DFT results

- InGa$_4$BP$_6$ (#156): GFN1-xTB (tight binding) lowest Γ-point phonon frequency excluding acoustic modes (imaginary reported as negative) 38.88 1/cm